First-principles data

rhombohedral MgK$_4$Te$_3$O$_{12}$ (R$\bar{3}$m, #166); DD-RSH-CAM with spin-orbit coupling; theoretical excess of the least direct gap over the band gap by DD-RSH-CAM: 0.32 eV
Mn2Fe4GeSi (R-3m); r²SCAN; net magnetic moment: 0.00 μB per atom
orthorhombic CrThO$_{10}$I$_2$ (P2$_1$2$_1$2$_1$, #19); r2SCAN+rVV10; density: 5.69 g/cm³; energy above competing phases: -48 meV/atom; cohesive energy: 4.59 eV/atom
HgReCl6 (C2); r2SCAN+rVV10; net magnetic moment: 0.00 μB per atom
cubic cesium hexachlororhenate(IV) (Fm$\bar{3}$m, #225); r2SCAN+rVV10; density: 4.20 g/cm³; energy above competing phases: -134 meV/atom; cohesive energy: 3.65 eV/atom
rhombohedral Cd$_2$Ba$_3$Sb$_2$Te$_2$ (R$\bar{3}$m, #166); r2SCAN+rVV10; theoretical band gap: 0.40 eV
K2Sb2Si5O16 (P1); r²SCAN; density: 4.53 g/cm³; energy above competing phases: 271 meV/atom; cohesive energy: 5.31 eV/atom
hexagonal Mo$_5$V$_2$Ti$_2$C$_9$ (P$\bar{6}$m2, #187); r²SCAN; density: 7.32 g/cm³; energy above competing phases: 48 meV/atom; cohesive energy: 6.84 eV/atom; states at Fermi level: 0.25 per eV per atom
tetragonal PdOs$_2$Ta$_6$Se (P4/nmm, #129); GGA-PBE; theoretical band gap: 0.00 eV
orthorhombic Pb$_4$RbCs$_3$ (Pmn2$_1$, #31); mBJ; theoretical excess of the least direct gap over the band gap in mBJ: 0.13 eV
triclinic BeRbB$_3$O$_6$ (P1, #1); r2SCAN+rVV10; shear modulus: 24.1 GPa; Young's modulus: 59 GPa
monoclinic Sb$_2$Te$_2$S (Pm, #6); r2SCAN+rVV10; energy above competing phases: 28 meV/atom
monoclinic P$_3$N$_5$H$_4$Br$_6$ (Cm, #8); r2SCAN+D4; formation energy: -0.38 eV per atom
perovskite MnVO3 (Pnma); r²SCAN; magnetisation: 0.00 T; lead of parallel spins over the best other order: -57 meV per magnetic atom
NaVWCl6 (P-31c); r2SCAN+U+rVV10; volume: 24.1 Å³ per atom
CoNiBe3 (P4/mmm); r²SCAN; net magnetic moment: 0.00 μB per atom